Simulation summary

1. bare TiN(100), surface Ti atom (bonded to 5 N, and to O of the adsorbate; 0.1 Å below the adsorbate-free surface's top heavy atom; one of 2 alike) beside intact adsorbed tBuCOOH, coverage 0.86 per nm²: r2SCAN+rVV10 (remark: at best metastable, as a reacted form is lower) shortest Ti–N bond 2.02 Å, d_max(Ti–N) 2.30 Å, titanium–oxygen bond distance to the adsorbate 2.13 Å